r2SCAN+U+rVV10 run on lithium dimolybdate [P-1], (001)-oriented surface finished: E_vac − E_VBM = 8.3 eV
DFT-r2SCAN run on ZnGa5HfN7 [Cm], (010) surface finished: E_vac − E_VBM = 4.3 eV
r2SCAN+rVV10 run on KTl4In5Se10 [I4/mcm], (100)-oriented surface finished: E_vac − E_VBM = 5.8 eV
DFT-r2SCAN run on cubic potassium tantalate, (211)-oriented surface finished: E_vac − E_VBM = 6.7 eV
r2SCAN+rVV10 run on Ag2CdSnSe2S2 [C2], (100)-oriented surface finished: E_vac − E_VBM = 5.4 eV
r2SCAN+rVV10 run on Sr3In2Ge3O12 garnet, (110)-oriented surface finished: E_vac − E_VBM = 5.4 eV
DFT-r2SCAN run on calcium fluoride [Fm-3m], (111)-oriented surface finished: E_vac − E_VBM = 8.5 eV [experiment: CaF2 (Fm-3m): ionisation energy 11.96 eV (printed as work function, Fermi energy plus half the gap)]
DFT-r2SCAN run on LiAgScInO4 [P21/m], (001) surface finished: E_vac − E_VBM = 3.8 eV
DFT-r2SCAN run on MgBePtO4 [Pnma], (100)-oriented surface finished: E_vac − E_VBM = 4.7 eV
r2SCAN+U run on ZnNiSi2O6 [C2/c], (110)-oriented surface finished: E_vac − E_VBM = 7.5 eV
r2SCAN+U+rVV10 run on Cu6TaO8Cl [Fm-3m], (100) surface finished: E_vac − E_VBM = 6.1 eV
r2SCAN+rVV10 run on TlCrS2 [R-3m], (0001) surface finished: E_vac − E_VBM = 3.7 eV
DFT-r2SCAN run on Ca2Hf7O16 [R-3], (2-1-13)-oriented surface finished: E_vac − E_VBM = 6.7 eV
DFT-r2SCAN run on LiBa3Cu2Se3F3 [Pmmn], (012)-oriented surface finished: E_vac − E_VBM = 3.3 eV
DFT-r2SCAN run on silicon diarsenide [Pnma], (001)-oriented surface finished: E_vac − E_VBM = 5.5 eV
r2SCAN+rVV10 run on Ba5Ge2N6 [C2/c], (11-1)-oriented surface finished: E_vac − E_VBM = 2.2 eV